Calculated properties

According to r²SCAN, LiCu3Ti2O6 (C2/m, no. 12) has a crystallographic density Dx of 4.88 g/cm^3, a decomposition energy (negative if stable) of -6 meV per atom and a cohesive energy per atom of 5.47 eV atom⁻¹. According to r2SCAN+rVV10, TlH3Br4 (R-3c, no. 167) has a crystallographic density Dx of 4.47 g/cm^3, a decomposition energy (negative if stable) of 12 meV per atom and a cohesive energy per atom of 2.34 eV atom⁻¹. According to r²SCAN, Hf25Zr6FeC32 (Pm-3m, no. 221) has a crystallographic density Dx of 11.29 g/cm^3, a decomposition energy (negative if stable) of 48 meV per atom, a cohesive energy per atom of 7.89 eV atom⁻¹ and a Fermi-level density of states of 0.14 per eV per atom. According to r²SCAN, Mn2Pd2H (Cmce, no. 64) has a crystallographic density Dx of 8.58 g/cm^3, a cohesive energy per atom of 3.75 eV atom⁻¹ and a Fermi-level density of states of 0.269 per eV per atom. According to r²SCAN, MnNi3Al2 (P4/mmm) has a crystallographic density Dx of 6.60 g/cm^3, a decomposition energy (negative if stable) of 30 meV per atom, a cohesive energy per atom of 4.59 eV atom⁻¹ and a Fermi-level density of states of 0.50 per eV per atom. According to r²SCAN, Nb5Si2 (C2/m) has a crystallographic density Dx of 7.43 g/cm^3, a decomposition energy (negative if stable) of 49 meV per atom, a cohesive energy per atom of 6.44 eV atom⁻¹ and a Fermi-level density of states of 0.66 per eV per atom. According to r²SCAN, LaY2H6 (P-62m, no. 189) has a crystallographic density Dx of 4.89 g/cm^3, a decomposition energy (negative if stable) of 238 meV per atom, a cohesive energy per atom of 3.45 eV atom⁻¹ and a Fermi-level density of states of 0.41 per eV per atom. At the r²SCAN level, K2Ba3Nb2Re2O13 (Amm2, no. 38) shows a crystallographic density Dx of 6.85 g/cm^3, a decomposition energy (negative if stable) of 31 meV per atom and a cohesive energy per atom of 5.92 eV atom⁻¹. According to r²SCAN, Y4O5 (C2/m, no. 12) has a crystallographic density Dx of 5.24 g/cm^3, a decomposition energy (negative if stable) of 53 meV per atom, a cohesive energy per atom of 6.94 eV atom⁻¹ and a Fermi-level density of states of 0.05 per eV per atom. At the r²SCAN level, HfFeCu2 (R3m) shows a crystallographic density Dx of 10.88 g/cm^3, a decomposition energy (negative if stable) of 80 meV per atom, a cohesive energy per atom of 4.82 eV atom⁻¹ and a Fermi-level density of states of 0.63 per eV per atom. According to r²SCAN, TaMoO (P6_3/mmc, no. 194) has a crystallographic density Dx of 10.20 g/cm^3, a decomposition energy (negative if stable) of 341 meV per atom, a cohesive energy per atom of 6.68 eV atom⁻¹ and a Fermi-level density of states of 0.41 per eV per atom. At the r²SCAN level, LaGaTeO6 (Pna21) shows a crystallographic density Dx of 6.46 g/cm^3 and a cohesive energy per atom of 5.09 eV atom⁻¹. According to r²SCAN, Hf2GeO2 (P21/m) has a crystallographic density Dx of 10.18 g/cm^3, a decomposition energy (negative if stable) of 108 meV per atom, a cohesive energy per atom of 6.91 eV atom⁻¹ and a Fermi-level density of states of 0.11 per eV per atom. According to r2SCAN+rVV10, Cs2MgTe2 (P-4m2) has a crystallographic density Dx of 4.45 g/cm^3, a decomposition energy (negative if stable) of 144 meV per atom and a cohesive energy per atom of 2.82 eV atom⁻¹. According to r²SCAN, Ag2AlBO4 (Pca2_1, no. 29) has a crystallographic density Dx of 6.04 g/cm^3, a decomposition energy (negative if stable) of 83 meV per atom and a cohesive energy per atom of 5.21 eV atom⁻¹. According to r2SCAN+rVV10, InSe (C2/c) has a crystallographic density Dx of 5.47 g/cm^3 and a cohesive energy per atom of 3.20 eV atom⁻¹. Measurements on InSe (phase not stated) find a density of 5.55 g/cm³.